SevenNet-l3i5 (machine-learned potential) gives a sheet of PbFI (+1.5% biaxial strain in its plane) an energy relative to the unstrained cell of 1.932 meV/atom and a mean in-plane stress, positive in tension of 0.670 N/m.
DFT (PBEsol) predicts that HgZnSe2 in P3m1 (+0.8% biaxial strain in the (10-10) plane) has an energy relative to the unstrained cell of 0.796 meV/atom and a mean in-plane stress, positive in tension of 0.673 GPa.
DFT-LDA predicts that CuCl$_2$ in Pnnm (-3% (010) biaxial strain, out-of-plane dimension fixed) (remark: doubtful) has an energy relative to the unstrained cell of 9.872 meV/atom and a mean in-plane stress, positive in tension of -2.981 GPa.
DFT (PBE) gives Na2SO in P31m (-1% biaxial strain in the (0001) plane) an energy relative to the unstrained cell of 0.890 meV/atom and a mean in-plane stress, positive in tension of -0.684 GPa.
DFT (PBEsol) gives SnSi4 in R3m (+1.5% biaxial strain in the (0001) plane, other dimensions held) an energy relative to the unstrained cell of 5.593 meV/atom and a mean in-plane stress, positive in tension of 2.611 GPa.
r2SCAN meta-GGA gives AlBN$_2$ in P3m1 (ε$_{biax}$ = -4.5% in the (0001) plane) an energy relative to the unstrained cell of 69.27 meV/atom and a mean in-plane stress, positive in tension of -31.87 GPa.
MACE-MPA-0+D3(BJ) (machine-learned potential) gives OsSnO in Pmn2$_1$ (ε$_{biax}$ = -1.2% in the (001) plane) (remark: doubtful: it relaxed to a cell whose proportions differ from the given one's by over 8%) an energy relative to the unstrained cell of 2.374 meV/atom and a mean in-plane stress, positive in tension of -2.170 GPa.
MACE-MPA-0 (machine-learned potential) predicts that VRuNb$_2$O$_8$ in Immm (ε$_{biax}$ = +2% in the (001) plane) has an energy relative to the unstrained cell of 13.07 meV/atom and a mean in-plane stress, positive in tension of 8.819 GPa.
DFT (PBEsol) predicts that Pb$_7$SeTe$_6$ in C2/m (ε$_{biax}$ = +1.6% in the (001) plane) has an energy relative to the unstrained cell of 3.862 meV/atom and a mean in-plane stress, positive in tension of 1.175 GPa.
GFN1-xTB (tight binding) predicts that SnSi$_{11}$ in Cm (ε$_{biax}$ = +1.5% in the (001) plane) has an energy relative to the unstrained cell of 4.039 meV/atom and a mean in-plane stress, positive in tension of 1.870 GPa.
PET-OMAD-S+D3(BJ) (machine-learned potential) predicts that Mo$_4$S$_5$Se$_3$ in Pm (ε$_{biax}$ = -0.8% in the (001) plane) has an energy relative to the unstrained cell of 1.880 meV/atom and a mean in-plane stress, positive in tension of -2.213 GPa.
DFT-LDA predicts that SnSiO4 in Cmmm (+1.6% biaxial strain in the (100) plane) has an energy relative to the unstrained cell of 8.267 meV/atom and a mean in-plane stress, positive in tension of 8.302 GPa.
DFT (PBEsol) gives SnCSi$_6$ in P$\bar{4}$2m (ε$_{biax}$ = -1.5% in the (001) plane) an energy relative to the unstrained cell of 4.319 meV/atom and a mean in-plane stress, positive in tension of -2.489 GPa.
PET-OMat-S (machine-learned potential) predicts that rutile TiO2 in P42/mnm (+1% biaxial strain in the (001) plane) has an energy relative to the unstrained cell of 2.204 meV/atom and a mean in-plane stress, positive in tension of 3.267 GPa.
PET-OMAD-S (machine-learned potential) gives SiGe$_5$N$_8$ in I$\bar{4}$ (ε$_{biax}$ = -1% in the (001) plane) an energy relative to the unstrained cell of 1.708 meV/atom and a mean in-plane stress, positive in tension of -2.499 GPa.
PET-OMat-S (machine-learned potential) gives HfTiSi$_4$ in Amm2 (+1.2% shear deformation between [010] and [100]) an energy relative to the unstrained cell of 0.765 meV/atom and a shear stress of 1.301 GPa.
rigid-ion Morse (force field) gives Zn$_2$SnSiO$_6$ in R3 (ε$_{biax}$ = -2.4% in the (0001) plane) an energy relative to the unstrained cell of 16.52 meV/atom and a mean in-plane stress, positive in tension of -11.29 GPa.
MACE-MPA-0 (machine-learned potential) gives Fe2Co3Ni3 in P4mm (+4.5% biaxial strain in the (110) plane, other dimensions held) an energy relative to the unstrained cell of 53.66 meV/atom and a mean in-plane stress, positive in tension of 15.44 GPa.
r2SCAN+D3(BJ) gives β-GaN (+3% [111] uniaxial strain, lateral dimensions fixed) an energy relative to the unstrained cell of 13.13 meV/atom and a uniaxial stress, positive in tension of 12.14 GPa.
PET-OMAD-S+D3(BJ) (machine-learned potential) predicts that SnSSe in Cm (ε$_{biax}$ = +2.4% in the (100) plane) has an energy relative to the unstrained cell of 5.852 meV/atom and a mean in-plane stress, positive in tension of 1.652 GPa.
CHGNet 0.3.0 (machine-learned potential) gives MgZn in P6$_3$/mmc (ε$_{biax}$ = +2% in the (0001) plane) an energy relative to the unstrained cell of 1.931 meV/atom and a mean in-plane stress, positive in tension of 0.841 GPa.
PET-MAD-S 1.6 (machine-learned potential) gives ZrTiO$_4$ in Cm (ε$_{biax}$ = +2.4% in the (010) plane) an energy relative to the unstrained cell of 12.90 meV/atom and a mean in-plane stress, positive in tension of 6.124 GPa.
PET-MAD-S 1.6 (machine-learned potential) gives CPb3 in P-4m2 (+1% biaxial strain in the (001) plane) an energy relative to the unstrained cell of 0.994 meV/atom and a mean in-plane stress, positive in tension of 0.580 GPa.
SevenNet-l3i5+D3(BJ) (machine-learned potential) predicts that Ga$_2$AlAs$_3$ in I$\bar{4}$m2 (uniaxial strain ε = +3% along [110]) has an energy relative to the unstrained cell of 3.405 meV/atom and a uniaxial stress, positive in tension of 1.681 GPa.